DFT results

single Li atom on freestanding 1T-HfSe2 monolayer with one Se vacancy in the top Se layer, relaxed adsorption geometry, approach from above, periodic sheet of 47 atoms by r2SCAN+rVV10 (remark: the spin state depends on the k-mesh) => highest occupied level relative to vacuum on the atom side -4.65 eV, absolute LUMO level on the vacuum scale, atom side -4.56 eV
one Sr atom on defect-free freestanding single-layer 1H-MoTe2, adsorption site, 63-atom periodic sheet by r2SCAN+rVV10 => highest occupied level relative to vacuum on the atom side -3.48 eV, absolute LUMO level on the vacuum scale, atom side -3.26 eV
one Co atom on free-standing pristine monolayer 1T-HfS2, where it lands, in a periodic sheet of 48 atoms by r2SCAN+rVV10 => highest occupied level relative to vacuum on the atom side -5.51 eV, absolute LUMO level on the vacuum scale, atom side -4.92 eV
single Zn atom on freestanding 1H-WSe2 monolayer with two adjacent Se vacancies in the top Se layer, relaxed adsorption geometry, approach from above, periodic sheet of 79 atoms by HSE06+rVV10 on r2SCAN+rVV10 geometries => highest occupied level relative to vacuum on the atom side -5.05 eV, absolute LUMO level on the vacuum scale, atom side -4.17 eV
InSe monolayer, free-standing, with one top-side Se point vacancy and one Hf atom, relaxed adsorption geometry, approach from above, periodic sheet of 63 atoms by r2SCAN+rVV10 => highest occupied level relative to vacuum on the atom side -5.19 eV, absolute LUMO level on the vacuum scale, atom side -4.10 eV
one Ta atom on free-standing monolayer 1T-HfS2 with two S vacancies, one in each face and as close as they can be, where it lands, in a periodic sheet of 46 atoms by HSE06+rVV10 on r2SCAN+rVV10 geometries (remark: the spin state depends on the k-mesh) => highest occupied level relative to vacuum on the atom side -4.86 eV, absolute LUMO level on the vacuum scale, atom side -4.53 eV
single Cs atom on freestanding 1H-MoS2 monolayer with two adjacent S vacancies in the top S layer, relaxed adsorption geometry, approach from above, periodic sheet of 79 atoms by r2SCAN+rVV10 => highest occupied level relative to vacuum on the atom side -4.45 eV, absolute LUMO level on the vacuum scale, atom side -4.01 eV
single W atom on free-standing ML 1T-HfSe2 with a top-bottom Se vacancy pair at the shortest possible separation, adsorption site, 46-atom periodic sheet by HSE06+rVV10 on r2SCAN+rVV10 geometries => highest occupied level relative to vacuum on the atom side -5.31 eV, absolute LUMO level on the vacuum scale, atom side -4.59 eV
Li on free-standing 1L h-BN with a V_B under +6% biaxial strain (tensile), adsorption site, 71-atom periodic sheet by r2SCAN+rVV10 => highest occupied level relative to vacuum on the atom side -5.86 eV, absolute LUMO level on the vacuum scale, atom side -4.95 eV
one Ga atom on defect-free freestanding single-layer 1H-MoTe2, adsorption site, 63-atom periodic sheet by HSE06+rVV10 on r2SCAN+rVV10 geometries => highest occupied level relative to vacuum on the atom side -4.52 eV, absolute LUMO level on the vacuum scale, atom side -3.62 eV
single Ni adatom on free-standing pristine monolayer 1H-WSe2 under 6% biaxial tensile strain, adsorption site, 81-atom periodic sheet by r2SCAN+rVV10 => highest occupied level relative to vacuum on the atom side -5.32 eV, absolute LUMO level on the vacuum scale, atom side -4.52 eV
Ni adatom on free-standing h-BN monolayer with one 90°-rotated bond (Stone-Wales defect), relaxed adsorption geometry, approach from above, periodic sheet of 72 atoms by r2SCAN+rVV10 (remark: the atom heals the defect) => highest occupied level relative to vacuum on the atom side -4.18 eV, absolute LUMO level on the vacuum scale, atom side -2.66 eV
free-standing pristine monolayer h-BN, at 6% biaxial tension by HSE06+rVV10 on r2SCAN+rVV10 geometries => highest occupied level relative to vacuum -6.78 eV, LUMO energy relative to the vacuum level -1.17 eV
Co adatom on a free-standing 1H-WSe2 monolayer with a V_Se2 column vacancy (top and bottom Se of the same column missing), adsorption site, 79-atom periodic sheet by r2SCAN+rVV10 => highest occupied level relative to vacuum on the atom side -4.87 eV, absolute LUMO level on the vacuum scale, atom side -4.01 eV
single Ni atom on freestanding 1T-PtS2 monolayer with one S vacancy in the top S layer, relaxed adsorption geometry, approach from above, periodic sheet of 47 atoms by HSE06+rVV10 on r2SCAN+rVV10 geometries => highest occupied level relative to vacuum on the atom side -6.75 eV, absolute LUMO level on the vacuum scale, atom side -4.64 eV
single Ir atom on freestanding 1H-WS2 monolayer with two adjacent S vacancies in the top S layer, relaxed adsorption geometry, approach from above, periodic sheet of 79 atoms by r2SCAN+rVV10 => highest occupied level relative to vacuum on the atom side -5.47 eV, absolute LUMO level on the vacuum scale, atom side -5.00 eV